Compound, System, Theory, Result
conversion of surface-bound Me-amd and CH₃CH₂OH into surface-bound HMe-amd and CH₃CH₂O on nickel (111), "HMe-amd: N,N'-dimethylacetamidine, Me-amd: N,N'-dimethylacetamidinate", rev-vdW-DF2, "stretched O-H bond length in the TS geometry (bond breaking) 1.22 Å; d_TS(N-H), forming bond 1.29 Å; rigid-slab imaginary frequency at the first-order saddle point, given as a positive number 911 1/cm; q_ads(TS), net Bader charge -0.74 e; E_ZPE(TS) − E_ZPE(IS) -0.14 eV"
acac(ads) + H₂O(ads) → Hacac(ads) + OH(ads) on Ru(10-15), "Hacac: acetylacetone (enol), acac: acetylacetonate", rev-vdW-DF2, "stretched O-H bond length in the TS geometry (bond breaking) 1.23 Å; d_TS(O-H), forming bond 1.22 Å; rigid-slab imaginary frequency at the first-order saddle point, given as a positive number 804 1/cm; q_ads(TS), net Bader charge -0.96 e; E_ZPE(TS) − E_ZPE(IS) -0.09 eV"
the reaction H2O* → OH* + H* on Ir(111) precovered with 13.6 F per nm², 1.03 nm² cell, rev-vdW-DF2, "stretched O-H bond length in the TS geometry (bond breaking) 1.53 Å; rigid-slab imaginary frequency at the first-order saddle point, given as a positive number 1065 1/cm; q_ads(TS), net Bader charge 0.00 e; E_ZPE(TS) − E_ZPE(IS) -0.20 eV"
the reaction HCOOH* + Cl* → HCOO* + HCl* on Rh(111) precovered with 6.0 Cl per nm², 1.01 nm² cell, rev-vdW-DF2, "stretched O-H bond length in the TS geometry (bond breaking) 2.56 Å; d_TS(H-Cl), forming bond 1.31 Å; rigid-slab imaginary frequency at the first-order saddle point, given as a positive number 268 1/cm; q_ads(TS), net Bader charge -0.39 e; E_ZPE(TS) − E_ZPE(IS) -0.10 eV"
bond-breaking step that turns adsorbed CH₃OH into adsorbed CH₃O plus hydrogen adatom on Ni/Si-terminated NiSi(111), -, rev-vdW-DF2, "stretched O-H bond length in the TS geometry (bond breaking) 1.26 Å; rigid-slab imaginary frequency at the first-order saddle point, given as a positive number 1319 1/cm; q_ads(TS), net Bader charge -0.44 e; E_ZPE(TS) − E_ZPE(IS) -0.17 eV"
the reaction H2O* + O* → 2 OH* on Si-terminated IrSi(011) (axes b < a < c), -, rev-vdW-DF2, "stretched O-H bond length in the TS geometry (bond breaking) 1.22 Å; d_TS(H-O), forming bond 1.22 Å; rigid-slab imaginary frequency at the first-order saddle point, given as a positive number 763 1/cm; q_ads(TS), net Bader charge -1.35 e; E_ZPE(TS) − E_ZPE(IS) -0.12 eV"
H₂O* + Br* → HBr* + OH* on the Si-terminated (10-11) surface of hexagonal MoSi₂, -, rev-vdW-DF2, "stretched O-H bond length in the TS geometry (bond breaking) 1.38 Å; d_TS(H-Br), forming bond 1.59 Å; rigid-slab imaginary frequency at the first-order saddle point, given as a positive number 193 1/cm; q_ads(TS), net Bader charge -0.71 e; E_ZPE(TS) − E_ZPE(IS) -0.13 eV"
the reaction N(CH3)2* + H2O* → HN(CH3)2* + OH* on Mo(111), -, rev-vdW-DF2, "stretched O-H bond length in the TS geometry (bond breaking) 1.14 Å; d_TS(N-H), forming bond 1.41 Å; rigid-slab imaginary frequency at the first-order saddle point, given as a positive number 479 1/cm; q_ads(TS), net Bader charge -0.63 e; E_ZPE(TS) − E_ZPE(IS) -0.07 eV"